Calculated properties

Crystal; System; Theory; Remark; Shortest Al–Al bond length [Å]; Largest bond length d(Al–Al) [Å]; Length of the Al-Co bond to the adsorbed species [Å]
bare Al(111); "surface Al atom (bonded to 8 Al, and to Co of the adsorbate; 0.2 Å above the adsorbate-free surface's top heavy atom) beside the adsorbed product of the step CoCp2 → Co(C5H5)* + C5H5*, coverage 0.91 per nm²"; r2SCAN+rVV10; the product may have lower forms; 2.75; 2.96; 2.65